Calculated properties

We ran hybrid DFT (HSE06) on the Sr-W pair (Sr_Hf–W_Hf) in baddeleyite-type hafnia (charge -2, spin 1, about C1 symmetry, nucleus: Hf with 7 O at 2.04 to 2.24 Å, 3.39 Å from the atom with the most spin) (remark: hardly checked against measurements for such a metal; the isotropic part lacks core polarization) and found that its isotropic ¹⁷⁷Hf hyperfine coupling a is 8.47 MHz and its axial ¹⁷⁷Hf hyperfine coupling b (A∥ = a + 2b) is 0.25 MHz.